DFT results

CaGe2VO6 in C2/c
functional: r2SCAN+U
electrons per atom (filled shells, Ge 4s): 0.5
band centre from the valence band top (filled shells, Ge 4s): -10.31 eV
electrons per atom (filled shells, Ge 4p): 1.0
band centre from the valence band top (filled shells, Ge 4p): -7.32 eV
electrons per atom (filled shells, V 3d): 3.5
band centre from the valence band top (filled shells, V 3d): -0.90 eV

Y4PtBi intermetallic in P21/m
functional: DFT-r2SCAN
electrons per atom (filled shells, Bi 6p): 3.9
band centre from the Fermi level (filled shells, Bi 6p): -2.85 eV

IrAsP in P21/c
functional: DFT-r2SCAN
electrons per atom (filled shells, P 3p): 3.4
band centre from the valence band top (filled shells, P 3p): -4.11 eV

C12H13ClN2O4 in P21
functional: r2SCAN+rVV10
electrons per atom (filled shells, C 2p): 2.7
band centre from the valence band top (filled shells, C 2p): -5.47 eV
electrons per atom (filled shells, H 1s): 0.6
band centre from the valence band top (filled shells, H 1s): -6.98 eV
electrons per atom (filled shells, O 2p): 4.8
band centre from the valence band top (filled shells, O 2p): -4.04 eV

VPdB (vanadium palladium boride) in Cmcm
functional: DFT-r2SCAN
electrons per atom (filled shells, V 3d): 3.8
band centre from the Fermi level (filled shells, V 3d): -2.64 eV
electrons per atom (filled shells, Pd 4d): 9.2
band centre from the Fermi level (filled shells, Pd 4d): -3.33 eV
electrons per atom (filled shells, B 2p): 2.6
band centre from the Fermi level (filled shells, B 2p): -5.09 eV

TlMg4Mn6O15 (thallium magnesium manganese oxide) in R32
functional: r2SCAN+U
electrons per atom (filled shells, O 2p): 5.1
band centre from the valence band top (filled shells, O 2p): -3.50 eV

La2NiGa4Sn2 intermetallic in I4/mmm
functional: DFT-r2SCAN
electrons per atom (filled shells, Sn 5p): 2.5
band centre from the Fermi level (filled shells, Sn 5p): -3.21 eV

La2RhAl intermetallic in Amm2
functional: DFT-r2SCAN
electrons per atom (filled shells, Al 3p): 2.0
band centre from the Fermi level (filled shells, Al 3p): -1.84 eV

MnNi2Zn intermetallic in Fm-3m
functional: DFT-r2SCAN
electrons per atom (filled shells, Mn 3d): 5.7
band centre from the Fermi level (filled shells, Mn 3d): -2.87 eV
electrons per atom (filled shells, Ni 3d): 8.9
band centre from the Fermi level (filled shells, Ni 3d): -2.42 eV
electrons per atom (filled shells, Zn 3d): 10
band centre from the Fermi level (filled shells, Zn 3d): -7.41 eV

thallium periodate in I41/a
functional: DFT-r2SCAN
electrons per atom (filled shells, Tl 6s): 1.9
band centre from the valence band top (filled shells, Tl 6s): -1.82 eV
electrons per atom (filled shells, Tl 6p): 0.5
band centre from the valence band top (filled shells, Tl 6p): -3.31 eV
electrons per atom (filled shells, I 5p): 1.6
band centre from the valence band top (filled shells, I 5p): -5.56 eV

ZrRb2As2S6 in P-3
functional: r2SCAN+rVV10
electrons per atom (filled shells, S 3p): 4.7
band centre from the valence band top (filled shells, S 3p): -1.93 eV

C16H8F4I2N2S in C2/c
functional: r2SCAN+rVV10
electrons per atom (filled shells, S 3p): 3.9
band centre from the valence band top (filled shells, S 3p): -3.28 eV
electrons per atom (filled shells, I 5p): 4.8
band centre from the valence band top (filled shells, I 5p): -1.67 eV
electrons per atom (filled shells, F 2p): 5.2
band centre from the valence band top (filled shells, F 2p): -6.46 eV

ordered Zr0.25Ti0.75Ir in P4/mmm
functional: DFT-r2SCAN
electrons per atom (filled shells, Zr 4d): 3.1
band centre from the Fermi level (filled shells, Zr 4d): -2.77 eV
electrons per atom (filled shells, Ti 3d): 2.8
band centre from the Fermi level (filled shells, Ti 3d): -2.77 eV
electrons per atom (filled shells, Ir 5d): 8.0
band centre from the Fermi level (filled shells, Ir 5d): -3.44 eV

LaZrTaIr2 intermetallic in I-4m2
functional: DFT-r2SCAN
electrons per atom (filled shells, La 5d): 2.2
band centre from the Fermi level (filled shells, La 5d): -2.27 eV
electrons per atom (filled shells, La 4f): 0.2
band centre from the Fermi level (filled shells, La 4f): -2.03 eV
electrons per atom (filled shells, Zr 4d): 3.1
band centre from the Fermi level (filled shells, Zr 4d): -2.73 eV

La4P3F in Cmmm
functional: r2SCAN+rVV10
electrons per atom (filled shells, F 2p): 5.6
band centre from the Fermi level (filled shells, F 2p): -7.13 eV

TiTaPdCu in P4mm
functional: DFT-r2SCAN
electrons per atom (filled shells, Cu 3d): 9.6
band centre from the Fermi level (filled shells, Cu 3d): -3.62 eV

Li3Ho3ZrS8 (lithium holmium zirconium sulfide) in R-3m
functional: DFT-r2SCAN
electrons per atom (filled shells, Ho 5d): 1.8
electrons per atom (filled shells, Zr 4d): 2.5
electrons per atom (filled shells, S 3p): 4.8
band centre from the valence band top (filled shells, S 3p): -1.90 eV

Ba3Rh3In intermetallic in Cmcm
functional: DFT-r2SCAN
electrons per atom (filled shells, Ba 5p): 5.9
band centre from the Fermi level (filled shells, Ba 5p): -13.69 eV
electrons per atom (filled shells, Rh 4d): 8.7
band centre from the Fermi level (filled shells, Rh 4d): -1.79 eV
electrons per atom (filled shells, In 5s): 1.5
band centre from the Fermi level (filled shells, In 5s): -5.77 eV

Ba2Au6GaAl intermetallic in C2/m
functional: DFT-r2SCAN
electrons per atom (filled shells, Ga 4p): 2.8
band centre from the Fermi level (filled shells, Ga 4p): -3.33 eV
electrons per atom (filled shells, Al 3p): 2.8
band centre from the Fermi level (filled shells, Al 3p): -3.39 eV

NaBr·H2O in Pmma
functional: r2SCAN+rVV10
electrons per atom (filled shells, O 2p): 5.0
band centre from the valence band top (filled shells, O 2p): -4.01 eV
electrons per atom (filled shells, H 1s): 0.4
band centre from the valence band top (filled shells, H 1s): -6.68 eV
electrons per atom (filled shells, Br 4p): 5.7
band centre from the valence band top (filled shells, Br 4p): -0.62 eV

Ti3InAl2 in P4/mmm
functional: DFT-r2SCAN
electrons per atom (filled shells, Ti 3d): 3.0
band centre from the Fermi level (filled shells, Ti 3d): -1.34 eV
electrons per atom (filled shells, In 5s): 1.0
band centre from the Fermi level (filled shells, In 5s): -6.34 eV
electrons per atom (filled shells, In 5p): 2.4
band centre from the Fermi level (filled shells, In 5p): -3.23 eV

Ac2ZnCoO6 (actinium zinc cobalt oxide) in R-3
functional: r2SCAN+U
electrons per atom (filled shells, Zn 3d): 9.9
band centre from the valence band top (filled shells, Zn 3d): -4.91 eV
electrons per atom (filled shells, Co 3d): 6.9
band centre from the valence band top (filled shells, Co 3d): -3.39 eV
electrons per atom (filled shells, Ac 6d): 1.1
band centre from the valence band top (filled shells, Ac 6d): -2.60 eV

C12H18N2O2 in C2/c
functional: r2SCAN+rVV10
electrons per atom (filled shells, N 2p): 3.1
band centre from the valence band top (filled shells, N 2p): -4.56 eV

ScTiRhPt intermetallic in F-43m
functional: DFT-r2SCAN
electrons per atom (filled shells, Pt 5d): 8.9
band centre from the Fermi level (filled shells, Pt 5d): -4.35 eV

GdCoGa2 intermetallic in Cmmm
functional: DFT-r2SCAN
electrons per atom (filled shells, Gd 5d): 2.1
band centre from the Fermi level (filled shells, Gd 5d): -2.28 eV
electrons per atom (filled shells, Gd 4f): 7.0
band centre from the Fermi level (filled shells, Gd 4f): -5.23 eV
electrons per atom (filled shells, Co 3d): 7.9
band centre from the Fermi level (filled shells, Co 3d): -1.84 eV

simple cubic arsenic
functional: DFT-r2SCAN
electrons per atom (filled shells, As 4s): 1.8
band centre from the Fermi level (filled shells, As 4s): -10.88 eV
electrons per atom (filled shells, As 4p): 3.2
band centre from the Fermi level (filled shells, As 4p): -3.92 eV

Hf3GeCN in P-3m1
functional: DFT-r2SCAN
electrons per atom (filled shells, C 2p): 3.3
band centre from the Fermi level (filled shells, C 2p): -3.62 eV
electrons per atom (filled shells, N 2p): 4.1
band centre from the Fermi level (filled shells, N 2p): -5.77 eV

Y6CrBi2 intermetallic in P-62m
functional: r2SCAN+rVV10
electrons per atom (filled shells, Bi 6p): 3.9
band centre from the Fermi level (filled shells, Bi 6p): -3.01 eV

C8H9BrN2O4 in P-1
functional: r2SCAN+rVV10
electrons per atom (filled shells, N 2p): 2.6
band centre from the valence band top (filled shells, N 2p): -7.15 eV
electrons per atom (filled shells, Br 4p): 5.0
band centre from the valence band top (filled shells, Br 4p): -2.77 eV

RbVWO6 (rubidium vanadium tungsten oxide) in P312
functional: DFT-r2SCAN
electrons per atom (filled shells, Rb 4p): 6.0
band centre from the valence band top (filled shells, Rb 4p): -7.89 eV
electrons per atom (filled shells, V 3d): 2.8
band centre from the valence band top (filled shells, V 3d): -3.52 eV
electrons per atom (filled shells, W 5d): 3.0
band centre from the valence band top (filled shells, W 5d): -4.27 eV

Pd6AuIn in P-6m2
functional: DFT-r2SCAN
electrons per atom (filled shells, Pd 4d): 9.4
band centre from the Fermi level (filled shells, Pd 4d): -2.33 eV
electrons per atom (filled shells, Au 5d): 9.7
band centre from the Fermi level (filled shells, Au 5d): -4.10 eV
electrons per atom (filled shells, In 5s): 1.1
band centre from the Fermi level (filled shells, In 5s): -6.34 eV

Sc4CoPdCu2 intermetallic in R-3m
functional: DFT-r2SCAN
electrons per atom (filled shells, Cu 3d): 9.7
band centre from the Fermi level (filled shells, Cu 3d): -3.35 eV